Computed values

formula, symmetry, system, method, remark, result, experimental value
MnBiVO5, P-1, -, optB86b-vdW+U, -, largest local magnetic moment (spin contribution) 4.614 Bohr magnetons, -
Cs₂Mo₃As₃, "P6̄m2, no. 187", "P substitutional on As (site 2 of 2), 1 out of 12", HSE12s, -, electronic density of states near the Fermi level (within about 0.4 eV) 0.341 states/eV per atom, -
1T-TiSe₂, -, "Mn substitutional on Ti, 1 out of 9", PBEsol+DMFT, -, largest lasting magnetic moment of any d shell in the paramagnetic regime 3.114 Bohr magnetons; highest instantaneous on-site magnetic moment of the d electrons 3.353 Bohr magnetons, -
HgZn₂Se₃ (010), "Cc, no. 9", 12.3 Å thick, DFT (LDA), -, ionization energy 5.67 eV, -
V₄W₃Mn (110), "P4/mmm, no. 123", 4.2 Å thick, hybrid DFT (HSE06), -, calculated electronic band gap 0.00 eV, -
Sc5CoGa4, P4/mmm, "(110) surface, 6.8 Å film", hybrid DFT (HSE06), doubtful, work function φ 4.00 eV, -
SrPt₄ZnSb, "P1̄, no. 2", "neutral missing Pt atom (site 2 of 4), cell size N_atoms = 42", SOGGA, -, electronic density of states near the Fermi level (within about 0.4 eV) 0.371 states/eV per atom, -
SrBi₂O₄, "R3̄m, no. 166", "Ge substitutional on Bi, 1 out of 8", vdW-DF, doubtful: it includes the strain energy of another functional's geometry, substitution energy E_sub -0.32 eV, -
In₂S₃, "Pbam, no. 55", -, GW (G0W0@r²SCAN), -, calculated largest energy gap near the Fermi level 2.194 eV; calculated E_gap (HOMO-LUMO) 2.194 eV, "In2S3 (β, I41/amd): band gap = 2.0 eV"
CsClF (110), "I4/mmm, no. 139", 12.0 Å thick, hybrid DFT (HSE06), -, calculated smallest valence-to-conduction band gap at the same k-point 4.930 eV, -
Ti₈C₂N (001), "C2/m, no. 12", 9.0 Å thick, PBEsol+DMFT, -, largest lasting magnetic moment of any d shell in the paramagnetic regime 0.395 Bohr magnetons; highest instantaneous on-site magnetic moment of the d electrons 1.623 Bohr magnetons; quasiparticle mass enhancement 1.283, -
Y₅CuTe₄, "I4/m, no. 87", "Au substitutional on Cu, 1 out of 4", BEEF-vdW, doubtful: it includes the strain energy of another functional's geometry, substitution energy E_sub -1.22 eV, -